{"compound": "α-cristobalite SiO2(101) surface with 4.9 single silanol groups per nm²", "system": "intact adsorbed tBuOH, coverage 0.61 per nm²", "method": "r²SCAN on r²SCAN+rVV10 geometries", "E_vac(with adsorbate) − E_vac(without adsorbate) [eV]": -0.46}
{"compound": "fluorinated monoclinic HfO2(001), with 7.6 bridging F per nm²", "system": "intact adsorbed SiF4, coverage 0.95 per nm²", "method": "r²SCAN on r²SCAN+rVV10 geometries", "remark": "one of several forms of this termination; the surface is metastable, as it has a lower form; at best metastable, as a reacted form is lower", "E_vac(with adsorbate) − E_vac(without adsorbate) [eV]": 0.60}